Simulation summary

crystal; symmetry; case; experiment; method; remark; result
AuCd2GaS4; I-42m; -; -; GGA-PBEsol; doubtful: the gap is so narrow that the bands may be inverted; hole effective mass (harmonic mean over directions) 0.166 mₑ
W2S3Se; P3m1; -; -; r2SCAN+rVV10; doubtful: it includes the strain energy of another functional's geometry; E_form -0.86 eV per atom
TiFeCo4; F-43m; -; -; LDA; -; "electronic density of states near the Fermi level (within about 0.2 eV) 1.253 states/eV per atom; electron spin polarization in an energy window around EF -51.27 %; largest local spin magnetic moment μ_spin 2.640 μB"
In2CN2O2; P6_3/mmc; -; -; r²SCAN; -; "elastic stiffness c33 232.2 GPa; elastic stiffness c44 11.12 GPa; VRH Poisson's ratio 0.437; polycrystalline longitudinal elastic wave velocity vl 5.519 km/s; polycrystalline transverse sound velocity 1.850 km/s; θD from elastic constants 269.8 K"
Ti4N3; I4/mmm; under 7.5 GPa pressure; -; r²SCAN; -; volume change -2.851 %
Co5CuAl4; P4/mmm; under 2.5 GPa pressure; -; rVV10; -; mean atomic volume 11.5 Å³ per atom
PdHgF6; R-3; -; -; GGA-PBEsol; -; "elastic stiffness c33 55.59 GPa; elastic stiffness c44 22.21 GPa; VRH Poisson's ratio 0.327; polycrystalline longitudinal elastic wave velocity vl 2.707 km/s; polycrystalline transverse sound velocity 1.373 km/s; θD from elastic constants 190.5 K"
2H-NbSe2; P63/mmc; +2% uniaxial strain along [11-20], other dimensions held; unstrained NbSe2 (2H, P63/mmc): band gap 0 eV (a metal, no gap); LDA; -; computed bandgap energy 0.00 eV
Sc4PtNi2Sn; R-3m; at the lattice parameters of Sc4PtNi2Ga; -; GGA-PBEsol; -; bulk modulus B0 141 GPa
NbCo3Si2; P4/mmm; -; -; GGA-PBEsol; -; "mass per unit volume 7.936 g/cm^3; mean nearest-neighbour distance 2.384 Å; cell length a 2.732 Å; unit cell dimension c 9.133 Å; ⟨dNN⟩ (Si site, 8-fold coordination) 2.344 Å"
CaAgO2; P4/mmm; -; -; SevenNet-l3i5 (machine-learned potential); -; E_form -1.51 eV per atom
IrGe; P6_3/mmc; -; IrGe (B13, MnP type, Pnma): band gap 0 eV (a metal, no gap); HSEsol; -; computed bandgap energy 0.00 eV
In2SnP; P63/mmc; -; -; LDA; doubtful: it includes the strain energy of another functional's geometry; E_form -0.01 eV per atom
Sr4Hf3O10; I4/mmm; under 5 GPa pressure; -; r²SCAN; -; mean atomic volume 14.0 Å³ per atom
TaRu4Au; F-43m; -; -; LDA; -; E_form 0.24 eV per atom
Mn2Ni2Al7; C2/m; -; -; r²SCAN; doubtful: the cells may be in different spin or electronic states, so their differences needn't come from the stated change; ⟨dNN⟩ (Ni site, 8-fold coordination) 2.476 Å
VTe2 (vanadium(IV) telluride); P6_3mc; -; -; BEEF-vdW; -; computed bandgap energy 0.00 eV
Gd3Si7; Cmmm; -; -; HSEsol; -; "electronic density of states near the Fermi level (within about 0.2 eV) 0.220 states/eV per atom; electron spin polarization in an energy window around EF -14.40 %; largest local spin magnetic moment μ_spin 7.091 μB"
Hg3Cu7; C2/m; -; -; PET-OMAD-S (machine-learned potential); -; mean atomic volume 14.0 Å³ per atom
NbSn2S2Se4; P3m1; -1.2% equibiaxial strain in (0001); -; SCAN+rVV10; -; mean atomic volume 23.6 Å³ per atom
TaSn3SSe7; P3m1; -; -; LDA; -; electronic density of states near the Fermi level (within about 0.4 eV) 0.220 states/eV per atom
Sn5SSe4; C2/m; under 3 GPa pressure; -; GGA-PBEsol; -; "cell length a 13.62 Å; length of lattice vector b 4.116 Å; unit cell dimension c 10.06 Å; mass per unit volume 6.364 g/cm^3; mean nearest-neighbour distance 2.882 Å; shortest S–neighbor distance in the first coordination shell 2.846 Å"
Fe3Co3PdNi5; Pmm2; -; -; PET-OMat-S (machine-learned potential); without LO-TO splitting; highest-frequency Γ mode without LO–TO splitting 270 cm⁻¹
ZnSnAsP; I212121; +1.2% uniaxial strain along [100]; -; OFR2; -; hole effective mass (harmonic mean over directions) 0.097 mₑ
Na2InBiCl6; R3; at the lattice parameters of Na2InBiBr6; -; MGGAC; doubtful; average electron effective mass 1.16 mₑ
Cs2H2SSe; P-1; P-1 ordering, 100% unlike pairs; -; TASK; doubtful; average electron effective mass 1.95 mₑ
SrMn3O4; P4/mmm; -; -; GGA-PBEsol; -; "electronic density of states near the Fermi level (within about 0.2 eV) 0.430 states/eV per atom; largest local spin magnetic moment μ_spin 3.242 μB"
PbGe14Si; P3m1; -; -; SCAN; doubtful: it includes the strain energy of another functional's geometry; E_form 0.07 eV per atom
MnAl (manganese aluminum); Pm-3m; +2.4% equibiaxial strain in (001); -; PBEsol+SOC; -; magnetic moment per atom 0.93 μ_B/atom
LaPdMnGe2; I-4m2; magnetic ordering: UUD; -; GGA-PBEsol; -; magnetic moment per atom 0.24 μ_B/atom
TiSnPtS6; P3m1; -1.6% equibiaxial strain in (0001); -; HSE06; -; computed direct band gap 1.357 eV
Hf3Ni3Ge2Si; P-62m; +2.4% equibiaxial strain in (10-10); -; GGA-PBEsol; -; mean atomic volume 15.0 Å³ per atom